Simulation summary

Compound  Symmetry  System  Method  Remark  Result
Zn4TeSeCl4  C2/m  -  rVV10  -  density of electronic states g(E) within roughly 0.4 eV on either side of the Fermi level 0.103 states/eV per atom
Hf2S (dihafnium sulfide)  P63/mmc  -1.2% isotropic strain within the (10-10) plane  MACE-MPA-0 (machine-learned potential)  -  cell volume per atom 19.3 Å3/atom
Sc2Zr2CoNiZn2  I4mm  external pressure of 2 GPa  DFT-PBEsol  doubtful: the average over energy may be far from the value at the Fermi level itself, and can even change the other way  density of electronic states g(E) within roughly 0.2 eV on either side of the Fermi level 0.831 states/eV per atom
ordered Rb0.25K0.5Na0.25Br  P2/m  -1.5% isotropic strain within the (001) plane  HSE03  -  calculated smallest direct gap 5.114 eV
ZnAlAsO  Pca21  -  DFT-PBEsol  -  lowest Γ-point phonon frequency excluding acoustic modes (imaginary reported as negative) 74.38 cm-1
Zn2Sn3O8  C2/m  -  N12-SX  -  calculated band gap E_g 3.40 eV
MgRhZnGa  F-43m  -  PET-OMAD-S (machine-learned potential)  -  elastic stiffness constant C11 108.8 GPa; elastic stiffness constant C12 117.5 GPa; elastic stiffness constant C44 67.58 GPa
PbCdSnS3  P3m1  -0.75% biaxial strain in the (0001) plane  DFT (LDA)  -  cell volume per atom 22.1 Å3/atom
ordered Mg0.5Cd0.5Se  Pmc21  -  DFT-r2SCAN  without LO-TO splitting  highest phonon wavenumber at q = 0 (without LO–TO splitting) 288 cm-1
K2TeBr4  I4/mmm  -  PET-MAD-S 1.6 (machine-learned potential)  -  bulk elastic modulus 12 GPa
Cu2CdSiSTe3  Cm  -  optB86b-vdW  -  calculated band gap E_g 0.41 eV
BaMgAl  I4/mmm  -  DFT (LDA)  -  calculated band gap E_g 0.00 eV